monoclinic Nb4As3N (#5) by PBE → mean atomic volume 16.2 Å^3/atom
hexagonal Si2GeC (#186), B_C, 1 in 8 by LDA (remark: doubtful: it includes the strain energy of another functional's geometry) → ΔE_sub -1.34 eV
cubic CdO (#216), (110) facet, 5.4 Å film by PBE → valence band maximum below the vacuum level 5.50 eV
fcc Pt, N_i×, 27-atom cell by r2SCAN → near-Fermi-level density of states (DOS, window half-width ≈ 0.4 eV) 1.165 states/eV per atom
Zn2SeTe (P3m1), (11-20) surface, 8.4 Å film by r2SCAN → mean distance to the closest neighbouring atom 2.454 Å, film thickness (nucleus to nucleus) 6.954 Å, closest atom–atom distance 2.373 Å
monoclinic Ga2AlInO6 (#8) by PBEsol → mass density 5.585 g/cm^3, mean distance to the closest neighbouring atom 1.858 Å, cell length a 12.53 Å, cell parameter along the b axis 3.110 Å, unit-cell edge length c 5.904 Å, conventional unit cell angle β 102.9 deg
trigonal Sc2InN3 (#164) by PBE → computed width of the largest electronic gap close to EF 1.046 eV, computed E_LUMO − E_HOMO 1.046 eV
trigonal W3MoSe4Te4 (#156), P_Se (site 3 of 4), 1 in 12 by LDA (remark: doubtful: it includes the strain energy of another functional's geometry) → ΔE_sub 0.84 eV
bcc Fe (#229), (111) facet, 6.4 Å film by optB88-vdW → near-Fermi-level density of states (DOS, window half-width ≈ 0.2 eV) 1.184 states/eV per atom, spin polarisation near the Fermi level 14.50 %, maximum atom-resolved spin moment 2.907 Bohr magnetons
orthorhombic Ga2AlNP2 (#44), (100) facet, 7.2 Å film by PBEsol → mean distance to the closest neighbouring atom 2.109 Å, film thickness (nucleus to nucleus) 6.078 Å, closest atom–atom distance 1.856 Å
C40 TaSi2 (#181), (0001) facet, 8.7 Å film by PBE → vacuum work function 4.18 eV [experiment: TaSi2 (P6222): work function = 4.71 eV (298 K)]
orthorhombic InGaAlAs3 (#44), (010) facet, 10.4 Å film by r2SCAN+D3(BJ) → electron affinity χ 4.16 eV
trigonal Hf4ZrTi3S16 (#164) by rev-vdW-DF2 (remark: doubtful: it includes the strain energy of another functional's geometry) → formation enthalpy -1.69 eV atom⁻¹
monoclinic Ag2ZnSnO4 (#12), (010) facet, 8.0 Å film by PBE → surface energy per unit area 0.83 J/m2
B2CSe (R3m) by LDA (remark: doubtful: it includes the strain energy of another functional's geometry) → formation enthalpy 0.25 eV atom⁻¹
fcc Au, C_i×, 27-atom cell, from the pure elements by PET-OMat-S (machine-learned potential) → E_f 3.97 eV
trigonal GaAl2Sb3 (#156) by HSE06@PBE → computed direct gap Eg,dir 0.953 eV
rhombohedral Sr3TiMoO8 (#160) by PBEsol (remark: doubtful) → directionally averaged hole effective mass (harmonic mean) 1.497 m_e
monoclinic Ga2O3, (100) facet, 11.9 Å film by PBE0@PBE → computed direct gap Eg,dir 4.728 eV [experiment: bulk Ga2O3 (β, C2/m): smallest direct gap = 4.9 eV (ARPES)]
hexagonal diamond Sn (P63/mmc), (10-11) surface, 8.8 Å film, hydrogen-capped by r2SCAN → valence band maximum below the vacuum level 4.78 eV
hexagonal WMoTe4 (#187), Se_Te (next to 3 W), 1 in 16 by r2SCAN+rVV10 → ΔE_sub -0.68 eV
Hg, slab cut parallel to the (101) plane, about 12 Å thick by PBEsol+SOC → near-Fermi-level density of states (DOS, window half-width ≈ 0.2 eV) 0.239 states/eV per atom
zincblende InSb, (110) facet, 9.3 Å film by HSE06+D3(BJ) → electron affinity χ 3.66 eV [experiment: electron affinity = 4.59 eV (single crystal, (110) face, photoelectric threshold minus gap)]
In2GaAlP4 (P3m1), (11-20) surface, 8.1 Å film by PBE → electron affinity χ 3.76 eV